At the r2SCAN+rVV10 level, TlMnScTe3 (space group Cmcm) shows a calculated smallest direct gap of 1.21 eV and a calculated Eg (with SOC) of 1.05 eV. At the hybrid DFT (HSE06) level, CaAg2RhF8 (space group P2/m) shows a calculated smallest direct gap of 0.25 eV. According to r2SCAN+U, Cs2NaMoF6 (space group Fm-3m) has a calculated smallest direct gap of 4.96 eV. At the hybrid DFT (HSE06) level, NdEr3S6 (space group P21/m) (remark: 4f levels left out) shows a calculated smallest direct gap of 1.80 eV. At the hybrid DFT (HSE06) level, Cs3Pd2Cl7 (space group I4/mmm) shows a calculated smallest direct gap of 2.20 eV. According to r2SCAN+rVV10, C30H18F4 (space group P-1) has a calculated smallest direct gap of 1.72 eV. According to r2SCAN+U, K2NiPd2O6 (space group C2/m) has a calculated smallest direct gap of 1.65 eV. At the hybrid DFT (HSE06) level, C9H15CoNO7P2 (space group Cc) shows a calculated smallest direct gap of 5.07 eV. At the hybrid DFT (HSE06) level, NaTlBe2F6 (space group C2/c) shows a calculated smallest direct gap of 6.79 eV, a calculated Eg (with SOC) of 6.26 eV and a calculated direct band gap with SOC of 6.51 eV. At the DFT (r2SCAN) level, Rb2CuCl2F2 (space group Immm) shows a calculated smallest direct gap of 0.97 eV. At the r2SCAN+rVV10 level, InIBr2 (space group P-1) shows a calculated smallest direct gap of 2.41 eV and a calculated Eg (with SOC) of 2.18 eV. According to hybrid DFT (HSE06), Ra2YIrO6 (space group Fm-3m) has a calculated smallest direct gap of 1.15 eV. According to hybrid DFT (HSE06), Ba3Fe2Ge4O14 (space group C2) has a calculated smallest direct gap of 3.80 eV. According to hybrid DFT (HSE06), PmHICl (space group R3m) (remark: 4f levels left out) has a calculated smallest direct gap of 4.43 eV, a calculated Eg (with SOC) of 4.04 eV and a calculated direct band gap with SOC of 4.14 eV. At the hybrid DFT (HSE06) level, Sc2GaVO6 (space group R3) shows a calculated smallest direct gap of 3.20 eV. According to hybrid DFT (HSE06), Li3Zr4F19 (space group P-1) has a calculated smallest direct gap of 8.10 eV and a calculated Eg (with SOC) of 8.10 eV. At the hybrid DFT (HSE06) level, C11H4O3S2 (space group P2_1) shows a calculated smallest direct gap of 1.78 eV and a calculated Eg (with SOC) of 1.78 eV. According to hybrid DFT (HSE06), Tl2(OH)Br (space group P2_1/m) has a calculated smallest direct gap of 2.71 eV, a calculated Eg (with SOC) of 2.22 eV and a calculated direct band gap with SOC of 2.57 eV. At the r2SCAN+U level, CsCu3Zn2V2O10Cl (space group C2) shows a calculated smallest direct gap of 2.06 eV. According to DFT (r2SCAN), LiSiSe2 (space group P-1) has a calculated smallest direct gap of 2.13 eV. At the hybrid DFT (HSE06) level, Ba4GdCo3O12 (space group Cm) shows a calculated smallest direct gap of 1.93 eV. According to hybrid DFT (HSE06), TlSn2Cl5 (space group I4/mcm) has a calculated smallest direct gap of 3.83 eV, a calculated Eg (with SOC) of 3.70 eV and a calculated direct band gap with SOC of 3.77 eV. According to r2SCAN+rVV10, C3H7N4Cl (space group C2/c) has a calculated smallest direct gap of 4.51 eV. According to r2SCAN+rVV10, Li2SnI6 (space group P-31m) has a calculated smallest direct gap of 1.01 eV and a calculated Eg (with SOC) of 0.70 eV. At the r2SCAN+rVV10 level, SrCaCe2As4 (space group P2/m) shows a calculated smallest direct gap of 0.73 eV. According to hybrid DFT (HSE06), La2Ag2O2TeS (space group P4mm) has a calculated smallest direct gap of 1.97 eV, a calculated Eg (with SOC) of 1.76 eV and a calculated direct band gap with SOC of 1.76 eV. At the r2SCAN+rVV10 level, MgSb2Te4 (space group C2/m) shows a calculated smallest direct gap of 0.87 eV and a calculated Eg (with SOC) of 0.56 eV. According to hybrid DFT (HSE06), Na3AcPu2S6 (space group C2/m) has a calculated smallest direct gap of 2.80 eV. According to r2SCAN+rVV10, Rb2Te2 (space group Pbam) has a calculated smallest direct gap of 1.25 eV and a calculated Eg (with SOC) of 1.12 eV. At the hybrid DFT (HSE06) level, LiBeN (space group P2_1/c) shows a calculated smallest direct gap of 4.17 eV and a calculated Eg (with SOC) of 3.90 eV. At the hybrid DFT (HSE06) level, Cu2As2O7 (space group C2/m) shows a calculated smallest direct gap of 4.25 eV. According to hybrid DFT (HSE06), LiBaAgSiS4 (space group I-4) has a calculated smallest direct gap of 3.00 eV and a calculated Eg (with SOC) of 2.99 eV.